DFT results

DFT (r2SCAN) gives CaMgAl intermetallic (P-62m, no. 189) a N(E) within ~0.4 eV of E_F of 0.487 states/eV per atom.
r2SCAN+SOC predicts that the neutral point defect Cᵢ in ZrNb₂N₃ (zirconium niobium nitride) (R32, no. 155) (48 atoms/cell) has a N(E) within ~0.4 eV of E_F of 0.318 states/eV per atom.
optB88-vdW predicts that the neutral point defect Vac(La) in LaPd₆Bi intermetallic (P4/mmm, no. 123) (32 atoms/cell) has a N(E) within ~0.4 eV of E_F of 0.468 states/eV per atom.
hybrid DFT (HSE06) predicts that Ti₂In₅ intermetallic (P4/mbm, no. 127) has a N(E) within ~0.4 eV of E_F of 0.495 states/eV per atom.
HSE06+D3(BJ) predicts that SnPt3SSe7 (P3m1) has a N(E) within ~0.4 eV of E_F of 0.067 states/eV per atom.
DFT (PBEsol) predicts that the point defect Sn(Ti) in Ti₃Ag₃S₈ (titanium silver sulfide) (R-3m, no. 166) (on 1 of 6 sublattice sites) has a N(E) within ~0.4 eV of E_F of 0.348 states/eV per atom.
HSEsol gives the point defect Zn(Mg) in SrMg₄La intermetallic (F-43m, no. 216) (on 1 of 16 sublattice sites) a N(E) within ~0.4 eV of E_F of 0.637 states/eV per atom.
DFT-LDA predicts that Ba₂Si₃Ge (Imm2, no. 44) has a N(E) within ~0.4 eV of E_F of 0.521 states/eV per atom.
TM predicts that Nb2Mo2S3Se5 (P3m1) has a N(E) within ~0.4 eV of E_F of 0.445 states/eV per atom.
DFT (PBEsol) predicts that Ta2CrCo3 (R-3m) has a N(E) within ~0.4 eV of E_F of 1.259 states/eV per atom.
sX-LDA predicts that the point defect Sn(C) (next to 1 Si and 3 W) in WSi₂C₃ (P3m1, no. 156) (with 16.7% tin) has a N(E) within ~0.4 eV of E_F of 0.281 states/eV per atom.
HSE12s gives the point defect Ni(Rh) in B2 RhIn (with 12.5% nickel) a N(E) within ~0.4 eV of E_F of 0.417 states/eV per atom.
hybrid DFT (HSE06) predicts that the point defect Hf(Zr) in L12 ZrRh₃ (on 1 of 8 sublattice sites) has a N(E) within ~0.4 eV of E_F of 0.585 states/eV per atom.
r2SCAN+rVV10 predicts that a neutral V vacancy (site 2 of 7) in V15Co (Cmmm) (32-atom cell) has a N(E) within ~0.4 eV of E_F of 1.408 states/eV per atom.
DFT-LDA predicts that americium monophosphide (Fm-3m, no. 225) has a N(E) within ~0.4 eV of E_F of 2.027 states/eV per atom, an electron spin polarization in an energy window around E_F of 95.39 % and a highest spin magnetic moment among all atomic sites of 5.671 μ_B.
DFT (PBEsol) predicts that Zr₅Pb₃P (zirconium lead phosphide) (P6₃/mcm, no. 193) has a N(E) within ~0.4 eV of E_F of 0.537 states/eV per atom.